Calculated properties

With PBE, we obtain for Ti2NbVO8 (Cmm2) (+3.6% uniaxial strain along [010]) a distance from oxygen to the furthest atom in its first coordination sphere of 2.157 Å and a mean transverse normal strain of -0.332 %.

With PBEsol, we obtain for ordered Si0.25Ge0.75O2 (Immm, #71) (at 3 GPa) a distance from oxygen to the furthest atom in its first coordination sphere of 1.911 Å and a volumetric strain of -1.213 %.

With PBE, we obtain for Ta2O5 (Pmmn) a distance from oxygen to the furthest atom in its first coordination sphere of 2.221 Å.

With PBE, we obtain for Hf2S3O (P2_1, #4) (-1.6% biaxial strain in the (100) plane) a distance from oxygen to the furthest atom in its first coordination sphere of 2.110 Å and an out-of-plane strain normal to (100) of 1.782 %.

With PBE, we obtain for CaCuV4O12 (P-1) (-1.5% biaxial strain in the (001) plane) a distance from oxygen to the furthest atom in its first coordination sphere of 2.334 Å and an out-of-plane strain normal to (001) of 0.627 %.

With PBE, we obtain for the titanium tungsten oxide TiWO5 (Pmn2_1, #31) (-1.6% biaxial strain in the (001) plane) a distance from oxygen to the furthest atom in its first coordination sphere of 2.033 Å and an out-of-plane strain normal to (001) of 1.400 %.